Computed values

Q: What does RPBE give for the tetragonal LaMg2Si2 (1 1 1) surface (#123)?
A: The adsorption energy of O by RPBE is -1.76 eV.